First-principles data

[RPBE ΔSCF on r²SCAN+rVV10 geometries] adsorbate-free Mo(110), C atom (bonded to 3 H and Hf, and to 2 Mo of the surface) of intact adsorbed HfCp2Me2, at a coverage of 0.89/nm² (remark: not checked against measurements; partly dissociated, with a bond stretched by over 18%; at best metastable, as a reacted form is lower): core-level C 1s binding-energy shift (relative to C bonded to 3 H and Hf in gaseous HfCp2Me2, after adding the adsorbate-free surface's work function) = 0.57 eV
[PBEsol ΔSCF on r²SCAN+rVV10 geometries] (0001)-oriented wurtzite-phase ZnO, surface-hydroxylated to 5.6 bridging OH groups/nm², C atom (in C3H9Si; bonded to 3 H and Si; one of 3 alike) of reacted SiMe3Cl (split into C3H9Si (on O) and Cl (on Zn)), at a coverage of 0.92/nm² (remark: not checked against measurements; the slab has an unscreened polarization field; other products may be lower): C 1s binding energy minus that of C bonded to 3 H and one Si in Si(CH3)3Cl gas = -2.83 eV
[HSE06 ΔSCF on r²SCAN+rVV10 geometries] amorphous InGaZnO4 with 6.9 OH per nm², C atom (bonded to 2 C and N) of intact adsorbed aniline, coverage 0.86 per nm² (remark: not checked against measurements; one small patch, and a learned potential made the glass; the surface is metastable, as it has a lower form): C 1s core-level shift relative to C bonded to N and 2 C in gas-phase aniline = -0.23 eV
[PBEsol ΔSCF on r²SCAN+rVV10 geometries] bare TiN (100) substrate, C atom (bonded to H and 2 C; one of 3 alike) of intact adsorbed (benzene)(1,3-cyclohexadiene)ruthenium, at a coverage of 0.86/nm² (remark: not checked against measurements; partly dissociated, with a bond stretched by over 18%): core-level C 1s binding-energy shift (relative to C bonded to H, 2 C and Ru in gaseous Ru(C6H6)(chd), 1.42, 1.42 and 2.21 Å from its heavy neighbours, after adding the adsorbate-free surface's work function) = -3.06 eV